crystal; space group; system; functional; remark; result
CdHfO3; R-3; +1.6% biaxial strain in the (10-10) plane; PET-OMAD-S (machine-learned potential); without LO-TO splitting; highest-frequency Γ mode without LO–TO splitting 628 cm-1
Pb2SnBr6; R-3m; at 2 GPa; rVV10; -; theoretical direct band gap 1.875 eV